Computed values

With OFR2, we obtain for Ni2ZnBa3O6 in C2, #5 (remark: doubtful: it includes the strain energy of another functional's geometry) an excess enthalpy over a mechanical mixture of P3121 BaZnO2 and P3121 BaNiO2 of 10.78 meV per atom.